{"compound": "Nb2MoRu", "space_group": "P4/mmm", "system": "neutral antisite niobium on the ruthenium sublattice (Nb_Ru), periodic cell with 32 atoms", "method": "MS2", "density of states within about 0.4 eV of the Fermi energy [states/eV per atom]": 0.513}
{"compound": "Y5RuIr4(110)", "space_group": "P4/mmm", "system": "9.6 Å thick", "method": "DFT (LDA)", "remark": "doubtful", "density of states within about 0.2 eV of the Fermi energy [states/eV per atom]": 0.580}